Computed values

formula & symmetry & case & method & energy of a vacancy of S with the RPA's correction [eV] \\
\hline
rhombohedral NaScS$_2$ & R$\bar{3}$m & neutral V$_{\mathrm{S}}$ center & r2SCAN with the RPA's correction & 4.98 \\